First-principles data

Within r2SCAN+rVV10, an unsupported 6-cation-layer (010) slab cleaved from ferroelectric o-HfO$_2$ (Pca21) (c as the polar axis, biaxial strain of +3%, no adsorbates) (remark: not checked against measurements; it may have no barrier to the lower form; only metastable) is found to have a ⟨d$_{bond}$⟩ in cation layer 1 from the surface (both faces averaged) of 2.075 angstrom, a ⟨d$_{bond}$⟩ in cation layer 2 from the surface (both faces averaged) of 2.151 angstrom and a ⟨d$_{bond}$⟩ in cation layer 3 from the surface (both faces averaged) of 2.154 angstrom.
Within r2SCAN+rVV10, a free-standing (-111) film of 8 cation layers cut from monoclinic (P21/c) Hf0.5Zr0.5O2 (Hf and Zr in alternate planes, bare) (remark: not checked against measurements) is found to have a mean cation–anion bond length in cation layer 1 (numbered from the higher-vacuum-level side) of 2.115 angstrom, a mean cation–anion bond length in cation layer 2 (numbered from the higher-vacuum-level side) of 2.134 angstrom, a mean cation–anion bond length in cation layer 3 (numbered from the higher-vacuum-level side) of 2.134 angstrom, a mean cation–anion bond length in cation layer 4 (numbered from the higher-vacuum-level side) of 2.134 angstrom, a mean cation–anion bond length in cation layer 5 (numbered from the higher-vacuum-level side) of 2.134 angstrom and a mean cation–anion bond length in cation layer 6 (numbered from the higher-vacuum-level side) of 2.133 angstrom.